Compound & Symmetry & System & lab value & Method & Remark & WF [eV] \\
\hline
Li2Pt3B & P4332 & (001) surface, 6.8 Å film & - & PBEsol & - & 4.57 \\
monoclinic BaAu$_{2}$PbO$_{4}$ & C2/m & (0 1 0) surface, thickness t = 9.5 Å & - & PBE & doubtful & 4.65 \\
trigonal Si$_{2}$CGe & P3m1 & (11-20) surface, thickness t = 8.5 Å & - & PBEsol & - & 4.38 \\
fluorite-type cobalt disilicide & - & (1 1 1) surface, thickness t = 9.3 Å & CoSi2 (Fm-3m): work function 4.62 eV (polycrystal) & PBEsol & - & 5.14 \\
cubic MnS (manganese sulfide) & Fm-3m & (0 0 1) surface, thickness t = 9.9 Å & - & PBEsol & not the ground state & 4.05 \\
rhombohedral IrNi$_{3}$ & R-3m & (11-20) surface, thickness t = 5.2 Å & - & r2SCAN+rVV10 & doubtful & 4.57 \\
orthorhombic Ta$_{3}$Ge$_{2}$Si$_{4}$ & C222 & (0 0 1) surface, thickness t = 6.6 Å & - & PBEsol & - & 4.29 \\
monoclinic InGaSb$_{2}$ & Cm & (0 1 0) surface, thickness t = 11.6 Å & - & PBEsol & - & 4.29 \\
orthorhombic Ta$_{3}$CN$_{2}$ & Ama2 & (0 1 0) surface, thickness t = 13.5 Å & - & PBE & - & 4.75 \\
monoclinic Ta$_{2}$PdS$_{6}$ & C2/m & two-dimensional (2D) nanosheet, thickness of 2 layers & - & rev-vdW-DF2 & - & 5.68 \\
orthorhombic CoNi$_{2}$Si$_{6}$ & Immm & (1 0 0) surface, thickness t = 5.7 Å & - & r2SCAN & - & 4.99 \\
monoclinic CuFeCl$_{4}$ & C2/m & two-dimensional (2D) nanosheet, thickness of 2 layers & - & LDA & - & 6.44 \\